Formula; Space group; Case; Method; Remark; Result
Mn2AuC; R-3m; -; OFR2; doubtful: it includes the strain energy of another functional's geometry; ΔE_f -0.12 eV per atom
ordered Zr0.5Ti0.5Ge0.5Si1.5; C222_1, no. 20; neutral Zr(Ge), calculated in a cell of 36 atoms; AM05; -; DOS near E_F (about ±0.4 eV) 0.421 states/eV per atom
ordered Sc0.125Ga0.125Al0.75N; Pm, no. 6; neutral V(Al) (site 1 of 6), calculated in a cell of 32 atoms; HSE06; doubtful: the cell, or its vacuum, may be too small for this result; "calculated largest gap near E_F 2.179 eV; calculated energy separation between the highest filled and lowest empty states 1.699 eV; M_tot per cell 1 μ_B; max. atomic spin moment m_s 0.626 μ_B"
Ta4CoAl; P4/mcc; -; r2SCAN+rVV10; -; DOS near E_F (about ±0.4 eV) 0.778 states/eV per atom